1. monoclinic ZrO2 [P2_1/c], substitutional Ca impurity at the Zr site complexed with a vacant O site (Ca(Zr)–Va(O)), charge +1, spin 1/2, on the O site with 3 Zr at a mean 2.09 Å, about C1 symmetry, nucleus: Zr with 7 O at 2.03 to 2.27 Å, 2.15 Å from the atom with the most spin: HSE (remark: this charge is never the stable one; the isotropic part is numerically unsure by about 3 MHz; the isotropic part lacks core polarization) A(⁹¹Zr) principal value (smallest in magnitude) 9.64 MHz, ⁹¹Zr principal hyperfine coupling constant of intermediate magnitude 10.2 MHz, ⁹¹Zr hyperfine interaction tensor eigenvalue of greatest magnitude 11.1 MHz